Simulation summary

- F absorbed interstitially beneath the Si/Ti mixed-terminated (131) surface of C54-type TiSi2, axes a < b < c, the most weakly bound atom of an adsorbed layer of 5.4 F atoms/nm² (4 per cell), with the others left on the surface, most stable site up to 2.15 Å deep: rev-vdW-DF2 (remark: this method missed its lab check on pure metals) energy difference ΔE with respect to F at the surface adsorption site 2.29 eV
- atomic fluorine occupying a subsurface interstice of silicon/titanium-terminated TiSi(210), axes b < c < a, the most weakly bound atom of an adsorbed layer of 5.1 F atoms/nm² (5 per cell), with the others left on the surface, most stable site 2.15 to 4.3 Å deep: BEEF-vdW on rescaled rev-vdW-DF2 geometries (remark: the same calculation in rev-vdW-DF2 missed its lab check on pure metals) energy difference ΔE with respect to F at the surface adsorption site 2.52 eV